Simulation summary

1. GeAs2S2Te2 in Imm2, no. 44: r²SCAN (remark: doubtful: it includes the strain energy of another functional's geometry) formation energy 0.05 eV/atom
2. ordered Ta0.5Nb0.5C in R-3m, no. 166: GGA-PBE lattice constant a 3.168 Å, lattice constant c 15.54 Å, density 10.99 g/cm³, mean distance to the nearest neighbour 2.236 Å, shortest distance from Ta to its first shell of neighbours 2.231 Å, longest distance from Ta to its first shell of neighbours 2.231 Å
3. MgCd5S3Te3 in Pm: GGA-PBE lattice constant a 7.603 Å, lattice constant b 4.406 Å, lattice constant c 10.74 Å, density 4.919 g/cm³, mean distance to the nearest neighbour 2.619 Å, β of the conventional cell 90.73 °
4. Mg4HfSiO8 in C2/m, no. 12, at 16 GPa: GGA-PBE (remark: doubtful) hole mass (harmonic mean over directions) 3.576 m_e
5. Ru4CSi3 in R3, no. 146: GGA-PBEsol elastic constant C44 88.53 GPa, Poisson's ratio (Hill average) 0.300, longitudinal speed of sound in a polycrystal 6.608 km/s, transverse speed of sound in a polycrystal 3.529 km/s, elastic Debye temperature 507.9 K
6. Hf3SnO8 in Pm-3m: GGA-PBEsol hole mass (harmonic mean over directions) 0.912 m_e
7. ordered ReS0.5Se1.5 in P3m1, no. 156: GGA-PBEsol density of states within about 0.2 eV of the Fermi level 0.718 states/eV per atom
8. Sr2TiNbO6 in P4/mmm, no. 123, +1.5% biaxial strain in the (001) plane: GGA-PBEsol density of states within about 0.2 eV of the Fermi level 0.216 states/eV per atom, energy relative to the unstrained cell 6.822 meV/atom, mean in-plane stress, positive in tension 5.623 GPa
9. TaTi3Si4 in Pmmm, +2% uniaxial strain along [001]: PET-OMat-S (machine-learned potential) energy relative to the unstrained cell 3.249 meV/atom, uniaxial stress, positive in tension 3.547 GPa
10. Rb2CaH4 in I4/mmm, no. 139, -3% biaxial strain in the (110) plane, other dimensions held: mBJ (remark: doubtful) electron effective mass 1.01 m_e
11. Al2Cu in C2/m, -0.5% biaxial strain in the (001) plane: EAM (force field) energy relative to the unstrained cell 0.739 meV/atom, mean in-plane stress, positive in tension -1.758 GPa
12. dhcp cobalt in P6_3/mmc, no. 194: r²SCAN (remark: without LO-TO splitting) highest zone-center phonon 242 cm-1